ωB97M-V/SMD//B3LYP-D4 predicts that the first transition state in the aqueous cleavage of the Zn-O bond of Zn(OH)(H2O)2-OZn(OH)(H2O)2 (a cluster model of an oxide of In, Ga, Zn or Sn, such as IGZO or ITO) by HF2⁻ with NH4⁺ (3 further explicit waters, etchant at 1 mol/L, its parts already together, a path on which the metal first binds the new group; at this point: Zn-F forms) has a Zn–O(leaving group) Wiberg bond index of 0.19, an intrinsic atomic orbital partial charge on the central zinc atom of 1.55 e, a charge of the departing O atom in the intrinsic atomic orbital basis of -1.12 e and a Zn-F Wiberg bond order (forming bond) of 0.05.
ωB97M-V/SMD//B3LYP-D4 gives Zn(OH)(H2O)2-OZn(OH)(H2O)2 in water (before any attack on the bond shown by the dash, its lowest tautomer has a proton moved) a Zn–O(leaving group) Wiberg bond index of 0.16, an intrinsic atomic orbital partial charge on the central zinc atom of 1.54 e, a charge of the departing O atom in the intrinsic atomic orbital basis of -1.17 e, a HOMO eigenvalue of -10.229 eV and an energy of the lowest unoccupied molecular orbital (which may be diffuse) of 0.430 eV.
ωB97M-V/SMD//B3LYP-D4 gives the first transition state in the aqueous cleavage of the Zn-O bond of Zn(OH)(H2O)2-OGa(OH)2(H2O) (a cluster model of an oxide of In, Ga, Zn or Sn, such as IGZO or ITO) by oxalic acid (3 further explicit waters, etchant at 1 mol/L, a path on which the metal first binds the new group; at this point: Zn-O forms) a Zn–O(leaving group) Wiberg bond index of 0.14, an intrinsic atomic orbital partial charge on the central zinc atom of 1.57 e and a charge of the departing O atom in the intrinsic atomic orbital basis of -0.94 e.
ωB97M-V/SMD//B3LYP-D4 gives the second transition state in the aqueous cleavage of the Zn-O bond of Zn(OH)(H2O)2-OIn(OH)2(H2O) (a cluster model of an oxide of In, Ga, Zn or Sn, such as IGZO or ITO) by H2O2 (keeping its O-O bond) (3 further explicit waters, etchant at 1 mol/L, a path on which the metal first binds the new group; at this point: Zn-O breaks) a Zn–O(leaving group) Wiberg bond index of 0.04, an intrinsic atomic orbital partial charge on the central zinc atom of 1.55 e and a charge of the departing O atom in the intrinsic atomic orbital basis of -0.95 e.
ωB97M-V/SMD//B3LYP-D4 predicts that the second transition state in the aqueous cleavage of the Zn-O bond of Zn(OH)(H2O)2-OGa(OH)2(H2O) (a cluster model of an oxide of In, Ga, Zn or Sn, such as IGZO or ITO) by HCl (3 further explicit waters, etchant at 1 mol/L, its parts already together, a path on which the metal first binds the new group; at this point: Zn-O breaks) has a Zn–O(leaving group) Wiberg bond index of 0.04, an intrinsic atomic orbital partial charge on the central zinc atom of 1.52 e and a charge of the departing O atom in the intrinsic atomic orbital basis of -0.91 e.